{"formula": "NaSbSe2", "sg": "Fd-3m", "xc": "r2SCAN+rVV10", "volume [Å³ per atom]": 25}
{"formula": "MnFe3Si2", "sg": "P-3m1", "xc": "DFT (r2SCAN)", "formation energy [eV per atom]": -0.2}
{"formula": "LiMgMoF6", "sg": "Cm", "xc": "r2SCAN+U", "largest atomic moment [μB]": 1.69, "magnetisation [T]": 0.00, "lead of parallel spins over the best other order [meV per magnetic atom]": -9}
{"formula": "Cs2NaInP2", "sg": "Ibam", "xc": "HSEsol", "net magnetic moment [μB per atom]": 0.0}
{"formula": "GaCl", "sg": "Pnma", "xc": "r2SCAN+rVV10", "computed band gap [eV]": 1.4}
{"formula": "BaMnS6", "sg": "R-3", "xc": "DFT (r2SCAN)", "computed band gap [eV]": 0.6}
{"formula": "KCr2H7", "sg": "Amm2", "xc": "DFT (r2SCAN)", "volume [Å³ per atom]": 11}
{"formula": "β-CuI", "sg": "P-3m1", "measured": "CuI (F-43m): band gap = 2.95 eV (298 K)", "xc": "DFT (r2SCAN)", "computed band gap [eV]": 2.1}
{"formula": "NaAg3I4", "sg": "P-43m", "xc": "r2SCAN+rVV10", "volume [Å³ per atom]": 36}
{"formula": "CuAlI4", "sg": "I-4", "xc": "r2SCAN+rVV10", "formation energy [eV per atom]": -0.6}
{"formula": "Rb2Na3(N3)5", "sg": "P-1", "xc": "DFT (r2SCAN)", "energy above competing phases [meV/atom]": 19}
{"formula": "Nd2CuZn", "sg": "Fm-3m", "xc": "DFT (r2SCAN)", "bulk modulus [GPa]": 60}